Calculations on Li3NO3W (R3m) with r2SCAN meta-GGA yield a magnetic moment of 0.0 μ_B/atom.